Calculated properties

According to CHGNet 0.3.0 (machine-learned potential), Al2PSb (P3m1) (-3% uniaxial strain along [11-20]) (remark: without LO-TO splitting) has a top optical phonon of 360 cm-1.

According to PBEsol, tetragonal WMoO6 (#103) (-1.5% biaxial strain in the (100) plane) has a lattice constant c of 7.854 Å, a density of 5.944 g/cm³, a mean distance to the nearest neighbour of 1.812 Å, a longest distance from W to its first shell of neighbours of 1.899 Å and a strain normal to the (100) plane of 0.386 %.

According to PBE, monoclinic MnCoB2P2 (#6) has a density of states within about 0.2 eV of the Fermi level of 0.548 states/eV per atom, a spin polarisation near the Fermi level of 2.48 % and a largest spin moment on one atom of 1.009 μB.

At the TPSS level, orthorhombic RbOH (#63) (+3% shear strain between [010] and [001]) (remark: doubtful: it relaxed to a cell whose proportions differ from the given one's by over 8%) shows a hole mass (harmonic mean over directions) of 2.176 m_e, an energy relative to the unstrained cell of 0.106 meV/atom and a shear stress of 0.055 GPa.

Experimentally, Au (Fm-3m) has a bulk modulus of 171.7 GPa (298 K, adiabatic, from single-crystal constants). According to rSCAN, cubic Au (#225) has a bulk modulus of 155 GPa.

According to MACE-MPA-0 (machine-learned potential), cubic SnTe2O6 (#205) has a volume of 18.3 Å³/atom.

According to SevenNet-0 (machine-learned potential), rhombohedral Li2IrReO6 (#146) has an elastic constant C44 of 85.36 GPa.

According to PET-MAD-S 1.6 (machine-learned potential), orthorhombic MgGeN2 (+3% biaxial strain in the (100) plane, other dimensions held) has an energy relative to the unstrained cell of 23.30 meV/atom and a mean in-plane stress, positive in tension of 9.979 GPa.

At the r2SCAN level, orthorhombic ScInS2Te (#44) shows a volume of 32.5 Å³/atom.

According to vdW-DF-C09, orthorhombic NbMoO5 (#38) has a volume of 13.5 Å³/atom.

According to PBE, Cs2Pb2Cl3Br3 (Pmmm) has a mean electron mass of 0.19 m_e.

According to PBEsol, CdZnSe2 (P3m1) (on the lattice of CdZnS2) has a mean distance to the nearest neighbour of 2.400 Å and a mean distance from the Se site to its 4 nearest neighbours of 2.430 Å.